## Ag$_2$Zr$_3$OF$_{12}$ in R$\bar{3}$m, no. 166
r²SCAN results
atomic volume: 13 Å^3/atom